With r²SCAN+rVV10, we obtain for triclinic K2Sb2Se5 in P-1 a calculated band-gap energy of 0.65 eV.
Calculations on tetragonal Na3AmF8 in I4/mmm with HSE06 yield a calculated band-gap energy of 2.21 eV.
With HSE06, we obtain for LaMnTeO6 in C2/c a calculated band-gap energy of 2.89 eV.
Calculations on Na2In(CO3)(PO4) in P21/m with HSE06 yield a calculated band-gap energy of 4.91 eV.
Calculations on InGeTaS5 in P-1 with HSE06 yield a calculated band-gap energy of 0.78 eV.
Calculations on KNaZnH4 in P21/m with HSE06 yield a calculated band-gap energy of 5.23 eV.
With HSE06, we obtain for monoclinic Cs2Hg3I8 in Cm a calculated band-gap energy of 2.61 eV.
With r²SCAN+U+rVV10, we obtain for monoclinic MnICl in P21/c a calculated band-gap energy of 3.17 eV.